Within hybrid DFT (HSE06), monoclinic Ag2Al2TeSe3 (C2, monoclinic) is found to have a theoretical direct band gap of 2.20 eV and a theoretical SOC-corrected band gap of 2.11 eV.
Within r2SCANh, hexagonal LuInO3 (P6_3cm, hexagonal) is found to have a theoretical direct band gap of 3.31 eV, a theoretical SOC-corrected band gap of 3.13 eV, a density of 8.34 g/cm^3 and an energy relative to competing phases of 30 meV/atom. As measured, it has a density of 8.3 g/cm³.